DFT results

[DFT (LDA)] In2Al4N3P3 [P3m1] (remark: doubtful: it includes the strain energy of another functional's geometry): formation energy per atom = -0.5 eV atom⁻¹
[MACE-MPA-0 (machine-learned potential)] Pt3Si [Pm-3m]: formation energy per atom = -0.3 eV atom⁻¹ [experiment: Pt3Si (phase not stated): formation enthalpy = -211 kJ/mol (298 K)]
[r2SCAN+rVV10] ordered ZrPtSe3.5Te0.5 [P3m1] (remark: doubtful: it includes the strain energy of another functional's geometry): formation energy per atom = -1.0 eV atom⁻¹
[WC] ZnN6 [C2] (remark: doubtful: it includes the strain energy of another functional's geometry): formation energy per atom = 0.4 eV atom⁻¹ [experiment: ZnN6 (phase not stated): formation enthalpy = 52 kcal/mol (298.15 K)]
[DFT-HSE06] HgZn4S4Te [R3m]: formation energy per atom = -0.7 eV atom⁻¹
[r2SCAN+rVV10] Ti5S4 [I4/m]: formation energy per atom = -1.5 eV atom⁻¹
[DFT-PBEsol] LaCoRh [Imma] (remark: not the ground state): formation energy per atom = -0.4 eV atom⁻¹
[DFT-HSE06] Pb2AlTaO6 [Fm-3m]: formation energy per atom = -2.2 eV atom⁻¹
[TM] MgGa3 [P4/mmm]: formation energy per atom = -0.1 eV atom⁻¹
[DFT-PBEsol] TiSnTe4 [I-4]: formation energy per atom = -0.2 eV atom⁻¹
[SevenNet-0 (machine-learned potential)] Sc2ZrO [P6_3/mmc] (remark: doubtful: it relaxed to a cell whose proportions differ from the given one's by over 8%): formation energy per atom = -1.5 eV atom⁻¹
[AM05] SrPbBrCl3 [Pmm2]: formation energy per atom = -1.7 eV atom⁻¹